Simulation summary

- Ba-Pd-Pt-In compound BaPdPt₂In₄ (R3̄m, #166): r2SCAN (remark: metallic, and in good metals electrons carry most of the heat) B/G 2.36, longitudinal sound velocity vL 3.30 km s⁻¹, transverse wave speed cT 1.72 km s⁻¹, mean sound velocity vm 1.92 km s⁻¹, Debye temp. 200 K, amorphous limit of the lattice thermal conductivity 0.46 W m-1 K-1
- Ti4WGe3 (I4/mcm): r2SCAN density of states at the Fermi level with spin-orbit coupling 0.46 per eV per atom
- Pt-Rh-In compound Pt₂RhIn (I4̄m2, #119): r2SCAN V/N 16 Å³ per atom
- NaPdH3 (Pm-3m): r2SCAN occupation n_4d per Pd atom 9.2, EF-referenced center of mass of the occupied Pd 4d partial DOS -3.89 eV, occupation n_1s per H atom 1.3, EF-referenced center of mass of the occupied H 1s partial DOS -5.46 eV
- Hf-Co-Al compound Hf₆CoAl₂ (P6̄2m, #189): r2SCAN minimum Hf–Co interatomic distance 2.55 angstrom, minimum Hf–Al interatomic distance 2.91 angstrom
- Nb5Ru10ZnB4 (P4/m): r2SCAN avg. Bader charge (Nb) 1.35 e, avg. Bader charge (Ru) -0.59 e, avg. Bader charge (Zn) 0.20 e, avg. Bader charge (B) -0.27 e
- Cs₂TeI₂Cl₄ (I4/mmm, #139): HSE06 calculated direct band gap 2.45 eV, calculated E_gap with SO coupling 2.08 eV, calculated Eg^dir (with SOC) 2.27 eV
- BiPdS (P213): r2SCAN minimum Pd–S interatomic distance 2.56 angstrom, minimum Bi–S interatomic distance 2.64 angstrom
- BaCa11 (P6/mmm): r2SCAN dNN(Ca–Ca) 3.68 angstrom, dNN(Ba–Ba) 3.89 angstrom
- MnOAt₂ (C2/m, #12): r2SCAN+U+rVV10 Mn spin moment magnitude (with SOC) 3.24 μ_B, total spin magnetization with SOC 4.07 μB per formula unit
- calcium gallium aluminum sulfide (CaGaAlS₄) (Cmcm, #63): r2SCAN mean Bader atomic volume of calcium 13.4 Å3, mean Bader atomic volume of gallium 12.7 Å3, mean Bader atomic volume of aluminum 5.4 Å3, mean Bader atomic volume of sulfur 32.0 Å3
- indium gallium molybdenum oxide (InGa₂MoO₆) (C2/c, #15): r2SCAN+U highest spin moment in any atom-centred sphere 1.78 μ_B